Calculated properties

ZrSi2N4 [I-42d] | DFT (PBE) | maximum phonon frequency at Γ (simulation cell) 881.5 cm-1
MgYGa [P-62m], (10-10)-oriented surface, 18.5 Å thick film | DFT (LDA) | work function 3.43 eV
FeNbO4 [Cmmm] | DFT (PBEsol) (remark: not the ground state) | enthalpy of formation -2.08 eV atom⁻¹
CaNi2As2 [I4/mmm] | DFT (PBE) | enthalpy of formation -0.67 eV atom⁻¹
GeSnSTe [R3m], (11-20)-oriented surface, 4.2 Å thick film | DFT (PBE) | electron affinity 3.77 eV
Ti5Se4 [I4/m], neutral carbon interstitial, Ti-rich case, periodic cell with 27 atoms | DFT (PBE) | ΔEf 1.50 eV
In2GaAlO6 [P-6m2], neutral missing indium atom, 30-site supercell | PBE+D3(BJ) | net spin magnetisation per cell 3 μB | highest spin moment of any atom 0.361 μB
Ti3Co3GeSi2 [P31m], neutral antisite titanium on the silicon sublattice, pure-element reservoirs, 27-atom supercell | DFT (PBEsol) (remark: doubtful: it includes the strain energy of another functional's geometry) | ΔEf 2.56 eV